Simulation summary

[MVS] tetragonal BaNiAuP (P4/nmm): density of states within about 0.2 eV of the Fermi level = 0.683 states/eV per atom
[HSEsol] orthorhombic PbBrI (Pnma): calculated smallest direct gap = 3.432 eV
[HSE] Ta2Mo3 (R-3m): density of states within about 0.4 eV of the Fermi level = 0.398 states/eV per atom
[r²SCAN] monoclinic LiBa₂ReN₄ (P2₁/m), W_{Re}, site fraction 1/4: calculated widest gap near the Fermi level = 1.669 eV, calculated gap between filled and empty levels = 0.418 eV
[r2SCAN+rVV10] monoclinic Ag₂CdSiS₃Se(010) surface (Cm), slab thickness = 3.9 Å: electron affinity = 3.53 eV
[r²SCAN] orthorhombic Bi₃AsSe₃O₄ (Amm2): mean distance from As to its 4 nearest neighbours = 1.991 Å
[r²SCAN] La5As4Bi (I4/mmm), (110) surface, 6.2 Å film: electron affinity = 3.50 eV
[r2SCAN+SOC] Y2Ge (P31m), neutral Ge vacancy (site 1 of 2), 27-atom cell, Y-rich (remark: doubtful: it includes the strain energy of another functional's geometry): formation energy = 1.35 eV
[MACE-MPA-0 (machine-learned potential)] trigonal BaRhTeO₆ (P312): bulk modulus = 86 GPa
[HSE] Ti₅Sn, (100) surface slab, approximately 8 Å thick: density of states within about 0.2 eV of the Fermi level = 0.554 states/eV per atom
[LDA] monoclinic SnSe₃(100) surface (P2₁/m), slab thickness = 16.8 Å: ionization potential = 4.80 eV
[r2SCAN+rVV10] Pd3In (P63/mmc), (0001) surface, 20.4 Å film: work function = 4.93 eV
[HSE] tetragonal LaFeCN(100) surface (P4/nmm), slab thickness = 9.0 Å (remark: doubtful: it includes the strain energy of another functional's geometry): surface energy = 1.74 J/m²
[HSE] tetragonal CuInSiSe₄ (I4̄), neutral Cu_{In}, 35 atoms/cell: calculated widest gap near the Fermi level = 1.885 eV, calculated gap between filled and empty levels = 0.000 eV
[r²SCAN] hexagonal Cu₃Zn (P6₃/mmc): lattice constant a = 5.136 Å, lattice constant c = 4.182 Å, density = 8.898 g/cm³, mean distance to the nearest neighbour = 2.553 Å, shortest distance between two atoms = 2.548 Å
[HISS] Pt₃Ni, (100) surface slab, thickness ~8 Å, Co replacing the outermost Ni atoms: calculated band gap = 0.00 eV